Calculated properties

| formula | space group | system | functional | remark | substitution energy [eV] |
|---|---|---|---|---|---|
| BaMg2S3 | Immm | Se substituting for S (6-fold site), 1 in 27 | r2SCAN | - | 0.33 |
| trigonal ZrTi2Te6 (zirconium titanium telluride) | P-31m, #162 | indium substituting for titanium (InTi), substitution level 1/6 | LDA | doubtful: it includes the strain energy of another functional's geometry | 2.28 |
| trigonal RhCu2 intermetallic | P-3m1, #164 | iron substituting for rhodium (FeRh), substitution level 1/9 | PBEsol | - | -0.08 |
| 2H delafossite CuAlO2 | - | lithium substituting for copper (LiCu), substitution level 1/8 | r²SCAN+D3(BJ)-ATM | - | -1.86 |
| orthorhombic BiInS3 (bismuth indium sulfide) | Pnma, #62 | arsenic substituting for bismuth (AsBi), substitution level 1/8 | r²SCAN+D3(BJ)-ATM+SOC | doubtful: it includes the strain energy of another functional's geometry | 0.57 |
| LaZnAl | P4/nmm | In substituting for Al, 1 in 8 | OFR2 | doubtful: it includes the strain energy of another functional's geometry | 0.08 |
| monoclinic In5Al2Sb7 (indium aluminum antimonide) | Cm, #8 | gallium substituting for aluminum (GaAl) (site 1 of 2), substitution level 1/6 | LDA | doubtful: it includes the strain energy of another functional's geometry | 0.13 |
| ZrS2I2 | - | Te substituting for S (site 2 of 2) in a sheet, 1 in 12 | PBEsol | - | 0.80 |
| orthorhombic TaW3Mo4 intermetallic | Pmmm, #47 | vanadium substituting for molybdenum (next to 8 W), substitution level 1/16 | r2SCAN | - | -0.26 |
| monoclinic Ga3AlN3P | Pm, #6 | silicon substituting for nitrogen (SiN) (site 1 of 3), substitution level 1/12 | PBEsol | - | 3.76 |
| tetragonal In8N3As5 | I-4m2, #119 | sulfur substituting for arsenic (SAs) (site 2 of 2), substitution level 1/10 | r2SCAN | - | -1.42 |
| triclinic SnTiO3 (tin titanium oxide) | P-1, #2 | vanadium substituting for titanium, substitution level 1/6 | r2SCAN | doubtful: it includes the strain energy of another functional's geometry | 2.23 |
| Nb2AlC MAX phase | - | silver substituting for aluminum (AgAl), substitution level 1/8 | r²SCAN+SOC | doubtful: it includes the strain energy of another functional's geometry | 1.64 |
| tetragonal Ag5Al3 intermetallic | P-4m2, #115 | gallium substituting for aluminum (GaAl) (next to 8 Ag and 4 Al), substitution level 1/12 | WC | doubtful: it includes the strain energy of another functional's geometry | 0.19 |
| orthorhombic Sr2Pd4GeAs3 | C222, #21 | barium substituting for strontium (BaSr), substitution level 1/6 | PBEsol | - | 0.05 |
| tetragonal La5Ag4Al intermetallic | P4/mmm, #123 | silicon substituting for aluminum (SiAl), substitution level 1/4 | PET-OMAD-S (machine-learned potential) | doubtful: it relaxed to a cell whose proportions differ from the given one's by over 8% | -0.75 |